Calculated properties

tetragonal sodium borohydride (P4$_2$/nmc)
functional: r2SCAN0
energy of formation: -0.39 eV per atom
lab value: NaBH4 (Fm-3m): formation enthalpy = -183 kJ/mol (298 K)

sodium metaborate (R$\bar{3}$c)
functional: DFT-PBE
energy of formation: -2.26 eV per atom
lab value: formation enthalpy = -975.7 kJ/mol (298 K)